crystal, case, functional, remark, activation barrier from the separately adsorbed reactants [eV]
reaction Ir(MeCp)(cod)* + O* → Ir(cod)* + cyclo[C(CH3)(O)CHCHCHCH]* on Ir(211), "cod: 1,5-cyclooctadiene", optB88-vdW//rev-vdW-DF2, "the same calculation in rev-vdW-DF2 missed its lab check; the saddle is only one stage's, and another may be higher; a much lower path may exist; DFT didn't follow the whole path", 2.68
CH2CN* + O* → CHCN* + OH* step on the (110) surface of Mo, -, rev-vdW-DF2, this method missed its lab check, 1.66
reaction Ru(EtCp)2* + H* → Ru(EtCp)* + EtCpH* on Ru(0001), EtCpH: 1-ethylcyclopentadiene, optB88-vdW//rev-vdW-DF2, "the same calculation in rev-vdW-DF2 missed its lab check; the path may rise further; only an estimate, as no saddle converged", 1.51
reaction of adsorbed MoF5 with adsorbed H to give adsorbed MoF4 and HF on the Si-terminated hexagonal MoSi2(10-11) surface, -, rev-vdW-DF2, this method missed its lab check; the surface itself rearranges, 1.68
the reaction CoCl2* + Zn* → CoCl* + ZnCl* on Co(0001), -, optB88-vdW//rev-vdW-DF2, "the same calculation in rev-vdW-DF2 missed its lab check; the saddle is only one stage's, and another may be higher; DFT didn't follow the whole path; the saddle is mainly another motion than the bond's breaking", 0.38
CpTiCl3* + AlH3* → CpTiCl2* + AlH3Cl* on the Al-terminated γ-TiAl(110) surface, -, r2SCAN+rVV10//rev-vdW-DF2, "the same calculation in rev-vdW-DF2 missed its lab check; the energy of spin polarization is rev-vdW-DF2's; the path may rise further; only an estimate, as no saddle converged; the slab's lower magnetic state isn't used; further bonds break past the saddle", 0.36
the reaction WBr5* + Si* → WBr4* + SiBr* on Si-terminated tetragonal WSi2(112), -, rev-vdW-DF2, this method missed its lab check; further bonds break past the saddle, 0.85
reaction Ta(CH3)3Cl2* + AlH(CH3)2* → Ta(CH3)3Cl* + AlH(CH3)2Cl* on the Al-terminated Al3Ta(110) surface, -, r2SCAN+rVV10//rev-vdW-DF2, "the same calculation in rev-vdW-DF2 missed its lab check; an adsorbed state has a lower form, perhaps behind a barrier; DFT didn't follow the whole path", 0.85
elementary step *ZnF + *H → *Zn + *HF over Rh(111), -, optB88-vdW//rev-vdW-DF2, "the same calculation in rev-vdW-DF2 missed its lab check; the saddle is only one stage's, and another may be higher; DFT didn't follow the whole path", 0.91
reaction of Al(N(CH3)2)2* with CuI* to form Al(N(CH3)2)2I* and Cu* on aluminum-terminated θ-CuAl2(001), -, RPBE//rev-vdW-DF2, -, 0.68
the reaction SiI* + H* → HI* + Si* on Co/Si-terminated CoSi(100), -, optB88-vdW//rev-vdW-DF2, the same calculation in rev-vdW-DF2 missed its lab check; the saddle is mainly another motion than the bond's breaking; the top lies below the separated reactants or products, 1.15
the reaction MoF2* + H* → MoF* + HF* on Mo/N-terminated β-Mo2N(001), -, rev-vdW-DF2, this method missed its lab check, 1.86
the reaction cyclo[CH2CHCHCHCHCHCHCH]* + O* → cyclo[CCHCH2CHCHCHCHCH]* + OH* on Cu(111), -, RPBE//rev-vdW-DF2, -, 1.01
reaction of adsorbed NH3 with adsorbed O to form adsorbed NH2 and OH on the N-terminated (10-11) surface of ε-TaN, -, RPBE//rev-vdW-DF2, -, 1.00
elementary step SiCH3* + H* → CH4* + Si* on NiSi(111) with mixed Ni/Si termination, -, optB88-vdW//rev-vdW-DF2, the same calculation in rev-vdW-DF2 missed its lab check, 2.30